First-principles data

When Ag(100)|MgO|NiO at −1.2% strain is calculated with our DFT code (PBE), the work function Φ is 4.31 eV, the E_ordering is 117 meV, the film stress × thickness is -0.581 N/m and the work of separation (WoS) is 0.381 J m-2.

We ran our DFT code (r²SCAN) on the Pd(100)/MgO/NiO/MgO stack at +2% strain and found that its work function Φ is 3.13 eV, its E_ordering is 83.5 meV, its film stress × thickness is -8.90 N/m and its work of separation (WoS) is 1.04 J m-2.

When the Mo(100)/CaO/MnO stack at a strain of −2% is calculated with VASP (PBE+U), the work function Φ is 2.48 eV, the E_ordering is 13.1 meV, the film stress × thickness is -9.35 N/m and the work of separation (WoS) is 1.86 J m-2.

When strained MgO/NiO/MgO/Au(100) (ε = −1%) is calculated with our DFT code (r²SCAN), the work function Φ is 3.44 eV, the E_ordering is 142 meV, the film stress × thickness is 0.445 N/m and the work of separation (WoS) is 0.642 J m-2.